Q: What does BEEF-vdW give for Ca2ZnO3 (Immm) (remark: without LO-TO splitting)?
A: The highest-frequency Γ mode without LO–TO splitting is 660 cm⁻¹.

Q: What does DFT-PBEsol give for trimanganese silicide (Mn3Si) (Pm-3n) (remark: without LO-TO splitting)?
A: The highest-frequency Γ mode without LO–TO splitting is 404 cm⁻¹.

Q: What does DFT-PBEsol give for Cd2SiO4 (I-42d) (remark: without LO-TO splitting)?
A: The highest-frequency Γ mode without LO–TO splitting is 890 cm⁻¹.

Task: estimate the DFT-r2SCAN result for Au4Ga3 (I4/mmm) (at the lattice parameters of Au4Al3) (remark: without LO-TO splitting).
Answer: highest-frequency Γ mode without LO–TO splitting 215 cm⁻¹

Q: What does DFT-r2SCAN give for WV2 (Fd-3m) (remark: without LO-TO splitting)?
A: The highest-frequency Γ mode without LO–TO splitting is 458 cm⁻¹.

Q: What does PET-MAD-S 1.6 (machine-learned potential) give for Y3Sc3RhSi2 (P-62m) (remark: without LO-TO splitting)?
A: The highest-frequency Γ mode without LO–TO splitting is 264 cm⁻¹.

Task: estimate the DFT-PBEsol result for SrAg2Ga2 (I4/mmm) (remark: without LO-TO splitting).
Answer: highest-frequency Γ mode without LO–TO splitting 198 cm⁻¹

Task: estimate the PET-OMat-S (machine-learned potential) result for Al4NAs2P (R3m) (remark: without LO-TO splitting).
Answer: highest-frequency Γ mode without LO–TO splitting 668 cm⁻¹

Q: What does PET-OMAD-S (machine-learned potential) give for BaPd2Sb (R-3m) (remark: without LO-TO splitting)?
A: The highest-frequency Γ mode without LO–TO splitting is 182 cm⁻¹.

Q: What does DFT-r2SCAN give for strontium fluorotitanate (SrTiF6) (Fm-3m) (remark: without LO-TO splitting)?
A: The highest-frequency Γ mode without LO–TO splitting is 645 cm⁻¹.

Task: estimate the DFT-r2SCAN result for SrNiSeO6 (P312) (6 GPa) (remark: without LO-TO splitting).
Answer: highest-frequency Γ mode without LO–TO splitting 750 cm⁻¹

Task: estimate the DFT-r2SCAN result for Mn2CoGe (F-43m) (-3% biaxial strain in the (001) plane) (remark: doubtful: two programs disagree under PBEsol; without LO-TO splitting).
Answer: highest-frequency Γ mode without LO–TO splitting 286 cm⁻¹